Computed values

## (100) Ir₃Ni surface (I4/mmm, #139), film 5.6 angstroms in thickness
DFT-PBEsol results
work function φ: 5.5 eV

## (11-20) SrIrZn₂ surface (R-3m, #166), film 6.4 angstroms in thickness
MS-B86bl results
remark: doubtful: the cell's symmetry or starting geometry may have kept it from a lower structure
work function φ: 3.4 eV

## (110) YAuAgIn surface (F-43m, #216), film 4.9 angstroms in thickness
hybrid DFT (HSE06) results
work function φ: 3.7 eV

## Sc₃RuPt₂, (10-10) surface slab, t_film ≈ 12 Å, surface ∥ parent {211}_cubic
hybrid DFT (HSE06) results
work function φ: 3.5 eV